First-principles data

Formula & Space group & System & Theory & Result \\
\hline
MnRbP & P4/nmm & double counting: following, kelvin: 600 & PBEsol+DMFT at 600 K, paramagnetic & Eg (DMFT, paramagnetic) 0.7 eV; largest persistent on-site moment along one axis in the paramagnetic DMFT solution 4.50 μB; largest DMFT instantaneous on-site magnetic moment (z component) 4.59 μB \\
cubic TcSrO3 & - & double counting: following, kelvin: 600 & r2SCAN+DMFT at 600 K with no U on the anions, paramagnetic & Eg (DMFT, paramagnetic) 0.0 eV \\
Os2BaB2 & I4/mmm & double counting: fixed, kelvin: 600 & r2SCAN+DMFT at 600 K with a fixed double counting, paramagnetic & Eg (DMFT, paramagnetic) 0.0 eV; DMFT mass renormalization 1.14 \\